DFT results

Calculations on a C atom (bonded to H and 2 C, and to W of the surface; C-C 1.44 to 1.47 Å, C-surface W 2.19 Å; one of 2 alike) of intact adsorbed benzaldehyde on pristine W(110) (adsorbed at a surface density of 0.88 × 10¹⁴ per cm²) with r²SCAN+rVV10 yield a bond length C-H of 1.08 Å and a height above the adsorbate-free surface's top heavy atom of 2.2 Å.

With r²SCAN+rVV10, we obtain for a C atom (bonded to 2 H and 2 C; one of 2 alike) of intact adsorbed Ru(EtCp)2 on hydroxylated m-ZrO₂(1̄11) slab with 4.5 bridge-bonded OH per nm² of surface (adsorbed at a surface density of 0.75 × 10¹⁴ per cm²) a bond length C-H of 1.10 Å, a shortest bond length C-C of 1.50 Å, a longest bond length C-C of 1.52 Å and a height above the adsorbate-free surface's top heavy atom of 2.8 Å.

With r²SCAN+rVV10, we obtain for a C atom (in C4H10AlO4; bonded to 3 H and C; one of 2 alike) of the adsorbed product of the step O-AlMe(OiPr)* + O3 → O-AlMe(OCMe2-OOOH)* (earlier: AlMe2(OiPr) monomer binds at O-H and loses Me as CH4) on hydroxylated alpha-phase Al₂O₃ (0001) with 15.3 × 10¹⁴ bridging OH groups per cm² (adsorbed at a surface density of 0.73 × 10¹⁴ per cm²) (remark: the product may have lower forms) a bond length C-H of 1.09 Å, a bond length C-C of 1.52 Å and a height above the adsorbate-free surface's top heavy atom of 4.2 Å.

Calculations on a C atom (bonded to 3 H and C) of intact adsorbed BuNH2 on amorphous SiO2 with 4.1 F per nm² (coverage 0.69 per nm²) with r²SCAN+rVV10 (remark: one small patch, and a learned potential made the glass; the surface is metastable, as it has a lower form) yield a bond length C-H of 1.09 Å, a bond length C-C of 1.52 Å and a height above the adsorbate-free surface's top heavy atom of 2.3 Å.

Calculations on a C atom (bonded to H, 2 C and Mo, and to Ru of the surface; C-C 1.47 Å, C-Mo 2.41 Å, C-surface Ru 2.25 Å) of intact adsorbed Mo(C6H6)2 on pristine Ru(0001) (adsorbed at a surface density of 0.99 × 10¹⁴ per cm²) with r²SCAN+rVV10 (remark: partly dissociated, with a bond stretched by over 18%; at best metastable, as a reacted form is lower) yield a bond length C-H of 1.09 Å and a height above the adsorbate-free surface's top heavy atom of 2.4 Å.

With r²SCAN+rVV10, we obtain for a C atom (in C4H12N2Ti; bonded to 3 H and N; C-N 1.46 Å; one of 3 alike) of the adsorbed product of the step Ti(NMe2)3* → Ti(NMe2)2* + NMe2* (earlier: Ti(NMe2)4 dissociates at its bond to NMe2) on pristine Mo(110) (adsorbed at a surface density of 0.89 × 10¹⁴ per cm²) (remark: the product may have lower forms) a bond length C-H of 1.10 Å and a height above the adsorbate-free surface's top heavy atom of 2.9 Å.

Calculations on a C atom (in C12H33HfN4; bonded to 2 H, N and C; one of 4 alike) of reacted Hf(NEtMe)4 (turned into C12H33HfN4 (with H from the slab, on Hf and O)) on hydroxylated monoclinic HfO2(-111), with 2.3 terminal OH, 2.3 bridging OH and 2.3 H2O per nm² (coverage 0.76 per nm²) with r²SCAN+rVV10 (remark: other products may be lower) yield a bond length C-H of 1.10 Å, a bond length C-N of 1.47 Å, a bond length C-C of 1.52 Å and a height above the adsorbate-free surface's top heavy atom of 4.4 Å.

With r²SCAN+rVV10, we obtain for a C atom (in C7H18NSi, which has no bond to the surface; bonded to 3 H and Si; C-Si 1.86 Å) of reacted trimethyl(pyrrolidino)silane (turned into C7H18NSi (with H from the slab, with no bond to the surface)) on anatase TiO₂(001) hydroxylated to 4.7 terminal OH groups/nm² (adsorbed at a surface density of 0.78 × 10¹⁴ per cm²) (remark: the real surface's full reconstruction is left out; other products may be lower) a bond length C-H of 1.09 Å and a height above the adsorbate-free surface's top heavy atom of 5.0 Å.